Calculated properties

HfZr4O10 [I4/m], Nb substituting for Hf, 1 in 4 by DFT (PBE) → cell parameter a 8.079 angstrom, length of lattice vector c 5.106 angstrom, mean dopant-site bond length (CN = 8) 2.188 angstrom, change in average atomic volume -0.221 %
InSe [Pnnm], (010)-oriented surface, 11.1-Å-thick slab by DFT (PBEsol) → surface energy per unit area 0.6 J m⁻²
BiSb3S2Te4 [Cm] by HSE06@PBE → theoretical minimum direct band gap 0.687 eV
MoReS2Te2 [Imm2] by r2SCAN meta-GGA → cell parameter a 7.027 angstrom, b-axis length 7.350 angstrom, length of lattice vector c 10.31 angstrom
Zr2CN [R-3m], (11-20)-oriented surface, 8.2-Å-thick slab by optB88-vdW → DOS near E_F (about ±0.2 eV) 0.275 states/eV per atom
phenacite-type Ge3N4, (0001)-oriented surface, 6.2-Å-thick slab by WC → theoretical minimum direct band gap 1.205 eV
TaVN2 [Imm2] by SevenNet-l3i5 (machine-learned potential) → volume per atom 10 Å3/atom
Hf2TiVO8 [Pm], Cl substitutional on O (Cl_O) (site 3 of 8), 1 of 16 replaced by WC → cell spin magnetic moment 3 μ_B, maximum atom-resolved spin moment 1.698 μ_B
WSiC2 [R3m], (11-20) surface, 9.3 Å film by PET-OMat-S (machine-learned potential) → surface energy per unit area 1.9 J m⁻²
Sr2ZrTiO6 [I4/m], (100) surface, 11.4 Å film by DFT (PBE) → surface energy per unit area 0.9 J m⁻²
TiSiC2 [P6_3mc], (10-10)-oriented surface, 5.6-Å-thick slab by DFT (PBE) → average nearest-neighbor distance 1.895 angstrom, geometric slab thickness excluding atomic radii 5.044 angstrom, minimum nearest-neighbour distance 1.803 angstrom
CdTe, (110)-oriented surface, 4.7-Å-thick slab by PBE+D3(BJ) → E_vac − E_CBM 3.5 eV [lab value: CdTe (zinc blende, F-43m): electron affinity 4.28 eV (300 K)]
ordered NbAs1.5P0.5, (010) film, approximately 8 Å thick, indexed in the unit cell of the ordered structure by rev-vdW-DF2 → workfunction 4.7 eV
Si4Ge3C [P-43m], neutral C vacancy defect (Vac_C), supercell size: 32 atoms by optB88-vdW → DOS near E_F (about ±0.4 eV) 0.223 states/eV per atom
ZrSn3O8 [Fmm2] by DFT (PBE) → density 2.583 g/cm³, average nearest-neighbor distance 1.943 angstrom, cell parameter a 6.349 angstrom, b-axis length 15.21 angstrom, length of lattice vector c 15.31 angstrom, mean Sn–neighbor distance (4 nearest neighbors) 1.944 angstrom
antifluorite Li2O, (111)-oriented surface, 7.9-Å-thick slab by r2SCAN meta-GGA → valence band maximum below the vacuum level 4.1 eV
beta-Ga2O3, (100)-oriented surface, 18.2-Å-thick slab by DFT (PBE) → valence band maximum below the vacuum level 7.0 eV
monoclinic Ni3Se4, (001)-oriented surface, 10.5-Å-thick slab by SevenNet-l3i5 (machine-learned potential) → surface energy per unit area 0.7 J m⁻²
Tl [P6_3/mmc], (0001)-oriented surface, 11.1-Å-thick slab by DFT (PBEsol) → DOS near E_F (about ±0.2 eV) 0.468 states/eV per atom
InGaAlAs3 [P3m1] by SevenNet-0 (machine-learned potential) → formation energy from the elements -0.3 eV/atom
BaSrTi2O6 [Pm], P substitutional on O (P_O) (site 4 of 4), 1 of 18 replaced by DFT (PBEsol) (remark: doubtful) → cell spin magnetic moment 0.500 μ_B, maximum atom-resolved spin moment 0.159 μ_B
LiAg, (110) film, ca. 11 Å thick, outermost lithium exchanged for manganese by DFT (PBE) → DOS near E_F (about ±0.2 eV) 0.501 states/eV per atom, DOS spin polarization near E_F -38.94 %, maximum atom-resolved spin moment 4.025 μ_B
CrPt3Se8 [P2/m] by DFT-LDA → total magnetic moment per atom 0.2 Bohr magnetons per atom
ScInAlN3 [P3m1], neutral Sc vacancy defect (Vac_Sc), supercell size: 24 atoms by DFT (PBEsol) (remark: doubtful: the moment doesn't fit the electron count, so bands are partly filled on this k-mesh) → cell spin magnetic moment 1.798 μ_B, maximum atom-resolved spin moment 0.221 μ_B